Relaxed structures from a DFT study of interstitial H near the interface of Si3N4 on Si(111)

They can include metastable forms and reference structures, such as a clean host or a free molecule. Learned potentials proposed many of the starting structures, and made any amorphous part.

A periodic cell (H51N166Si344, charge -1), relaxed in HSE06:
561
Lattice="11.5491 13.3358 0 -11.5491 13.3358 0 -0.9832 0.6514 26.3475" pbc="T T T"
Si -4.111 19.837 0.449
Si 1.613 3.388 0.492
Si -4.113 6.502 0.451
Si -0.405 6.682 0.467
Si 1.612 16.725 0.492
Si -0.401 20.02 0.461
Si 3.613 6.921 0.568
Si 3.614 20.259 0.561
Si -5.861 10.204 0.712
Si 1.78 10.181 0.662
Si 5.69 10.203 0.714
Si -0.322 13.65 0.727
Si 11.228 13.65 0.728
Si -6.263 16.936 0.702
Si 5.284 16.935 0.706
Si 1.784 23.519 0.65
Si -8.054 13.525 0.768
Si 3.493 13.525 0.776
Si -2.229 10.236 0.928
Si -2.225 23.571 0.926
Si -2.202 3.385 0.997
Si -2.2 16.722 0.993
Si -4.059 13.521 1.144
Si 7.491 13.521 1.149
Si 1.642 5.689 1.18
Si 1.648 19.024 1.181
Si -0.234 8.998 1.264
Si -0.228 22.335 1.258
Si -4.072 8.849 1.389
Si 7.48 8.85 1.391
Si -7.864 9.101 1.451
Si 3.686 9.1 1.454
Si -9.969 12.399 1.49
Si -6.08 12.403 1.545
Si 1.577 12.399 1.495
Si 5.47 12.403 1.547
Si -6.099 19.099 1.523
Si 5.447 19.1 1.524
Si -2.22 5.665 1.593
Si -8.058 15.723 1.566
Si 3.489 15.723 1.571
Si -4.282 15.814 1.605
Si 7.266 15.814 1.609
Si -2.215 19.002 1.588
Si -0.22 2.413 1.716
Si -0.22 15.749 1.716
Si -2.114 12.425 1.797
Si 9.438 12.423 1.799
Si 1.658 5.702 3.655
Si -0.231 9.023 3.717
Si 1.668 19.034 3.663
Si -0.226 22.356 3.713
Si -4.104 8.987 3.791
Si 7.447 8.986 3.792
Si 3.633 9.06 3.814
Si 3.634 22.397 3.812
Si -2.202 5.722 3.931
Si -9.919 12.404 3.862
Si -6.066 12.417 3.885
Si 1.627 12.403 3.866
Si 5.483 12.415 3.888
Si -7.995 15.735 3.911
Si 3.553 15.732 3.916
Si -4.164 15.764 3.943
Si 7.385 15.763 3.947
Si -6.041 19.092 3.885
Si -2.199 19.056 3.925
Si 5.508 19.092 3.888
Si -0.246 2.39 4.025
Si -0.247 15.726 4.025
Si -2.127 12.4 4.078
Si 9.425 12.397 4.08
Si 1.687 7.915 4.533
Si 1.691 21.248 4.535
Si 3.552 4.636 4.615
Si -2.153 7.959 4.625
Si -7.978 11.28 4.611
Si -4.128 11.253 4.596
Si 3.569 11.279 4.613
Si 7.422 11.254 4.599
Si -0.231 17.975 4.649
Si 3.564 17.965 4.633
Si -2.15 21.293 4.619
Si -0.236 4.64 4.651
Si -6.027 7.964 4.677
Si 5.522 7.963 4.677
Si -0.221 11.219 4.687
Si -9.879 14.602 4.744
Si -6.066 14.631 4.709
Si 1.667 14.601 4.748
Si 5.483 14.631 4.711
Si 9.331 14.647 4.749
Si -4.133 17.972 4.711
Si 7.414 17.971 4.714
Si -0.215 24.552 4.684
Si -2.22 14.649 4.752
Si 1.681 7.922 6.927
Si 1.684 21.255 6.931
Si -0.268 4.621 7.018
Si 3.557 4.624 6.989
Si -6.042 7.968 7.03
Si -2.179 7.956 6.991
Si 5.505 7.964 7.029
Si -7.966 11.288 6.956
Si -4.147 11.293 6.97
Si -0.245 11.285 7.027
Si 3.581 11.284 6.957
Si 7.404 11.285 6.974
Si 3.576 17.947 7.021
Si -0.269 17.956 7.012
Si -2.179 21.284 6.982
Si -0.24 24.616 7.023
Si -4.118 4.628 7.057
Si -9.878 14.621 7.089
Si -6.049 14.645 7.057
Si -2.224 14.633 7.101
Si 1.666 14.618 7.094
Si 5.502 14.632 7.061
Si 9.33 14.629 7.097
Si -4.127 17.962 7.051
Si -2.208 10.192 7.719
Si 1.678 10.156 7.718
Si -2.202 23.52 7.709
Si 1.684 23.49 7.719
Si 1.642 3.527 7.847
Si -0.243 6.838 7.762
Si 3.588 6.823 7.797
Si -4.12 6.854 7.793
Si -6.057 10.2 7.8
Si 5.49 10.195 7.799
Si -11.816 13.524 7.842
Si -7.946 13.484 7.8
Si -0.275 13.526 7.848
Si 3.599 13.479 7.803
Si -6.064 16.881 7.83
Si -4.121 20.186 7.79
Si -0.243 20.172 7.758
Si 3.596 20.156 7.801
Si -2.201 3.511 7.864
Si -4.155 13.5 7.868
Si 7.399 13.497 7.865
Si -2.201 16.852 7.862
Si 1.642 16.859 7.851
Si 5.521 16.858 7.86
Si -2.207 10.2 10.045
Si 1.678 10.188 10.041
Si -2.209 23.524 10.031
Si 1.678 23.528 10.042
Si -4.142 6.843 10.143
Si -0.237 6.824 10.112
Si -7.932 13.484 10.133
Si 3.618 13.472 10.137
Si -4.155 20.175 10.136
Si -0.251 20.161 10.107
Si -2.215 3.487 10.242
Si 1.638 3.526 10.227
Si 3.62 6.795 10.166
Si -6.063 10.206 10.165
Si 5.485 10.196 10.163
Si -11.812 13.564 10.213
Si -0.263 13.562 10.221
Si -2.216 16.817 10.236
Si -5.999 16.87 10.208
Si 1.63 16.863 10.23
Si 5.558 16.856 10.246
Si 3.613 20.131 10.171
Si -4.153 13.503 10.26
Si 7.39 13.491 10.26
Si -0.261 9.086 10.717
Si -0.262 22.422 10.71
Si -7.999 9.037 10.833
Si 3.546 9.034 10.832
Si -4.112 9.081 10.839
Si -7.94 15.716 10.829
Si 3.601 15.707 10.832
Si -4.11 22.41 10.831
Si -2.202 5.749 10.87
Si -9.863 12.409 10.88
Si -2.183 12.387 10.902
Si 1.683 12.401 10.886
Si 9.366 12.377 10.878
Si -2.211 19.081 10.865
Si 1.68 5.762 11.017
Si 1.67 19.1 11.009
Si -0.289 2.454 11.121
Si -6.082 12.381 11.11
Si 5.464 12.37 11.111
Si -4.151 15.723 11.103
Si -0.289 15.787 11.125
Si -6.013 19.064 11.107
Si 5.54 19.071 11.106
Si 7.436 15.692 11.162
Si -0.285 9.079 13.007
Si -0.298 22.425 12.998
Si 3.437 9.084 13.145
Si -8.014 15.694 13.121
Si 3.61 15.701 13.13
Si -4.172 22.432 13.147
Si 3.456 22.394 13.146
Si -2.213 5.814 13.19
Si -4.161 9.098 13.158
Si -2.163 12.345 13.227
Si 9.371 12.352 13.2
Si -9.9 12.471 13.218
Si 1.657 12.467 13.226
Si -2.209 19.156 13.185
Si -4.972 16.224 13.279
Si 1.771 5.797 13.411
Si 1.758 19.147 13.397
Si -6.16 12.33 13.547
Si 5.39 12.328 13.549
Si -5.988 19.128 13.542
Si -0.356 2.584 13.558
Si 7.449 15.643 13.641
Si -0.276 15.922 13.559
Si 5.583 19.082 13.552
Si -2.194 8.054 13.877
Si -0.196 11.242 13.908
Si -2.2 21.393 13.867
Si -0.206 24.595 13.881
Si -6.127 8.107 13.989
Si 5.392 8.137 13.978
Si -4.109 11.266 14.017
Si 7.443 11.259 14.004
Si -9.948 14.728 14.014
Si 1.678 14.72 14.023
Si 1.52 8.055 14.073
Si -7.888 17.81 14.075
Si 3.635 17.827 14.089
Si 1.512 21.406 14.065
Si -0.271 5.043 14.194
Si -8.175 11.135 14.165
Si 3.375 11.141 14.182
Si -0.272 18.382 14.199
Si -3.927 4.657 14.334
Si 9.506 14.404 14.292
Si -6.344 14.544 14.34
Si 5.315 14.559 14.337
Si -3.97 18.106 14.345
Si -1.835 14.327 14.406
H -3.132 15.032 14.53
H -3.935 11.052 15.486
H 7.625 11.066 15.475
N -1.868 8.226 15.596
N -6.172 8.712 15.611
N 5.39 8.73 15.61
N 0.174 11.177 15.644
N -1.883 21.561 15.588
N 0.138 24.56 15.621
N -9.615 14.825 15.72
N 1.961 14.793 15.735
H -4.434 15.505 15.739
N -7.978 17.212 15.686
N 3.536 17.218 15.693
N -0.559 5.87 15.814
N 1.047 8.407 15.804
N -8.555 10.46 15.808
N 3.014 10.452 15.825
H 7.114 15.463 15.803
N -0.555 19.211 15.816
N 1.025 21.772 15.787
N -1.564 13.511 15.928
N 9.831 13.584 15.853
N -3.464 4.796 16.028
H -2.162 9.124 15.965
N -3.46 18.144 16.03
H -2.187 22.454 15.96
N -6.801 14.527 16.09
N 4.785 14.573 16.07
H -5.408 8.383 16.194
H 6.148 8.363 16.178
Si -0.425 7.609 16.31
Si 1.353 10.075 16.332
Si -8.21 15.58 16.303
Si 3.348 15.58 16.308
Si -0.435 20.955 16.301
Si 1.322 23.446 16.31
H -10.024 14.144 16.361
H 1.553 14.105 16.368
Si -1.841 5.008 16.633
Si -7.249 9.586 16.62
Si 4.319 9.578 16.634
Si -1.84 18.343 16.634
H -0.305 3.18 16.656
Si -0.518 12.329 16.718
H -0.297 16.522 16.662
Si -0.589 25.737 16.653
N -4.413 15.593 16.755
N 7.168 15.57 16.814
N -1.273 3.393 16.858
N -1.269 16.726 16.853
Si -2.72 13.316 17.213
Si 8.761 13.366 17.2
Si -4.445 17.266 17.247
N -4.458 13.006 17.264
N 7.042 13.009 17.28
Si -5.587 14.483 17.35
Si 7.11 17.266 17.26
Si -7.502 17.727 17.277
Si 4.035 17.725 17.282
Si 5.946 14.483 17.378
H 3.253 7.625 17.514
H -3.363 7.899 17.536
N 5.639 17.936 17.513
N -5.904 17.956 17.529
H 3.238 20.975 17.505
H -3.363 21.217 17.539
H -8.024 12.447 17.581
H 3.536 12.408 17.609
H 2.014 5.427 17.67
N -6.318 10.576 17.672
N 5.237 10.562 17.701
N -1.833 11.87 17.714
N -10.899 13.053 17.723
H 2.01 18.773 17.67
N -1.88 25.25 17.666
N 3.681 8.503 17.796
N 0.704 13.021 17.761
N 3.669 21.85 17.787
N -8.285 16.214 17.887
N 3.268 16.207 17.893
N 2.953 5.529 18.036
N -0.703 8.152 18.049
N 1.012 10.38 18.037
Si -4.919 11.507 18.033
N 2.948 18.863 18.04
N -0.706 21.493 18.039
N 0.994 23.737 18.014
N -1.99 5.816 18.149
Si 6.626 11.502 18.052
H -11.236 13.885 18.197
H 0.362 13.866 18.208
N -1.977 19.145 18.156
Si -1.903 2.715 18.286
Si -1.901 16.042 18.279
Si -2.274 7.443 18.391
N -2.15 14.366 18.438
N 9.388 14.377 18.436
Si -2.268 20.772 18.393
N -3.692 10.358 18.542
N 7.865 10.359 18.536
N 3.247 12.137 18.542
N -8.325 12.155 18.504
N -3.371 3.612 18.642
N -3.374 16.932 18.631
Si -9.991 11.934 18.7
Si 1.588 11.905 18.739
H -1.5 5.376 18.919
H -1.472 18.71 18.918
N -6.397 14.771 19.007
N 5.135 14.759 19.02
Si 0.092 22.675 19.031
Si 0.096 9.324 19.05
H 0.149 16.852 19.15
Si -2.296 24.553 19.139
H 0.149 3.516 19.155
Si 4.479 11.14 19.203
Si -7.087 11.16 19.168
Si -2.297 11.193 19.17
Si -7.107 8.385 19.296
Si 4.452 8.373 19.305
N -0.595 2.892 19.432
N -5.417 8.111 19.377
Si -7.768 15.89 19.442
N -0.593 16.226 19.426
N -5.406 21.445 19.379
N -5.653 12.07 19.472
N 5.909 12.056 19.505
H -4.21 14.404 19.538
H 7.334 14.415 19.549
Si 3.772 15.889 19.453
Si 3.094 5.569 19.744
Si -4.202 9.25 19.682
Si 3.087 18.912 19.747
Si -4.189 22.583 19.68
Si -2.853 13.995 19.944
Si 8.695 14.003 19.944
H -9.895 15.084 19.919
H 1.655 15.059 19.931
N -3.073 7.775 19.994
N -1.197 10.131 20.028
N -3.06 21.112 19.995
N -1.194 23.493 20.004
N 3.711 20.465 20.144
Si -3.753 4.173 20.175
N 3.721 7.117 20.153
Si -5.953 13.586 20.161
Si 5.588 13.575 20.177
Si -3.75 17.503 20.164
N -4.935 5.412 20.297
N -7.415 9.818 20.259
N 4.14 9.799 20.282
N -2.945 12.32 20.331
N 8.604 12.328 20.317
N -7.47 17.492 20.272
N 4.071 17.495 20.275
N -4.926 18.746 20.296
N 1.189 22.335 20.346
N 1.192 8.985 20.367
N -10.035 11.964 20.436
N 1.543 6.096 20.541
Si -4.714 7.012 20.474
N 1.522 11.942 20.467
N -9.09 15.315 20.492
N 2.456 15.312 20.502
N 1.536 19.441 20.537
Si -4.703 20.345 20.474
Si 2.218 7.675 20.837
H -2.465 7.879 20.811
Si 2.207 21.024 20.827
H -2.453 21.216 20.813
N -2.261 4.52 20.937
N -2.259 17.852 20.931
Si -1.171 3.155 21.003
Si -1.169 16.489 20.997
N -4.338 9.929 21.22
N 7.216 9.928 21.217
N -2.369 15.147 21.152
N 9.177 15.15 21.156
N -4.766 16.568 21.227
N 6.778 16.57 21.232
Si -6.029 17.745 21.221
Si 5.514 17.745 21.225
N 4.381 12.943 21.275
N -7.166 12.956 21.257
Si 1.373 10.464 21.391
Si 1.368 23.821 21.363
Si -8.771 12.512 21.606
Si 2.781 12.492 21.635
N -4.967 13.987 21.563
N 6.575 13.989 21.572
Si -3.798 11.54 21.721
Si 7.749 11.542 21.709
N 0.333 3.909 21.786
Si -1.329 10.084 21.799
N 0.335 17.247 21.785
Si -1.328 23.436 21.78
Si 0.67 5.567 21.904
Si 0.67 18.906 21.902
Si 3.779 9.632 22.045
Si -7.777 9.65 22.024
Si -3.928 15.294 21.968
Si 7.617 15.295 21.972
N -5.013 7.35 22.148
N -5.003 20.685 22.146
Si -9.459 15.296 22.204
Si 2.092 15.287 22.213
N -8.802 10.937 22.326
N 2.734 8.248 22.386
N 2.753 10.918 22.357
N 2.728 21.6 22.372
Si -2.111 5.032 22.526
N -0.832 6.201 22.527
Si -4.943 8.973 22.546
N 0.155 10.42 22.533
Si -2.11 18.366 22.52
N -0.833 19.539 22.522
Si -4.931 22.306 22.547
N 0.157 23.769 22.514
N -2.421 11.154 22.611
Si -6.05 13.137 22.563
Si 5.501 13.133 22.577
N -2.418 24.501 22.597
N -1.936 8.686 22.768
N -9.109 13.677 22.762
N 2.44 13.669 22.777
N -1.929 22.032 22.754
N -6.345 18.315 22.87
N 5.199 18.316 22.873
N -5.011 11.889 23.003
N 6.542 11.885 23.004
H 2.604 5.473 23.116
N 5.094 9.54 23.071
N -6.467 9.552 23.058
H 2.609 18.82 23.107
N -10.932 15.258 23.189
N 0.618 15.256 23.191
N -3.482 5.507 23.324
N 1.685 5.876 23.288
N -8.204 16.028 23.251
N 3.348 16.022 23.255
N -3.478 18.841 23.322
N 1.691 19.221 23.281
N -1.591 3.609 23.405
Si -5.08 6.107 23.39
N -1.59 16.943 23.401
Si -5.076 19.441 23.387
Si 0.106 3.522 23.489
Si 0.106 16.857 23.485
Si -1.06 20.809 23.65
Si -1.063 7.465 23.66
N -3.728 15.238 23.667
N 7.82 15.239 23.67
Si 1.973 7.533 23.78
Si -2.643 9.91 23.798
Si 1.976 20.88 23.77
Si -2.633 23.257 23.785
N -6.575 13.905 24.006
N 4.976 13.903 24.019
Si -8.24 14.412 24.024
Si 3.311 14.409 24.035
Si -7.14 17.185 24.002
Si 4.407 17.184 24.007
N 0.427 8.196 24.144
N -4.264 9.53 24.081
Si 5.958 10.649 24.071
Si -5.601 10.654 24.066
N 0.43 21.542 24.131
N -4.248 22.867 24.079
Si 0.188 9.93 24.189
Si 0.195 23.278 24.172
Si -2.415 2.667 24.589
Si -5.182 14.859 24.557
Si 6.369 14.862 24.564
Si -2.415 16.004 24.586
N -1.38 10.149 24.919
Si -10.948 15.05 24.897
Si 0.601 15.051 24.9
N -5.938 16.315 24.879
N 5.611 16.317 24.884
N -1.371 23.498 24.906
Si -3.189 5.697 25.006
H 3.9 7.974 24.967
H -9.521 11.188 24.963
H 2.02 11.18 24.971
Si -3.183 19.035 25.003
H 3.9 21.322 24.962
N -1.863 6.867 25.136
N -1.857 20.208 25.129
N 0.639 3.489 25.161
N -4.809 6.447 25.153
N 2.964 7.644 25.174
H 4.963 12.248 25.218
H -6.597 12.25 25.216
N 0.639 16.827 25.159
H -5.255 16.987 25.223
H 6.294 16.99 25.225
N -4.803 19.784 25.15
N 2.966 20.986 25.167
N 1.127 10.821 25.276
H -1.418 11.076 25.324
H -8.158 18.905 25.318
H 3.383 18.901 25.32
N 1.134 24.162 25.265
H -1.41 24.423 25.312
N -1.186 1.472 25.351
N -6.482 11.249 25.377
N 5.077 11.248 25.381
N -9.377 14.328 25.379
N 2.171 14.331 25.387
N -1.185 14.808 25.35
N -7.657 18.028 25.39
N 3.886 18.025 25.393
N -3.002 4.033 25.597
H -3.878 13.32 25.608
H 7.676 13.326 25.613
N -2.998 17.37 25.594
H -3.402 11.271 25.837
H 8.152 11.273 25.836
N -4.472 14.097 25.862
N 7.082 14.103 25.868
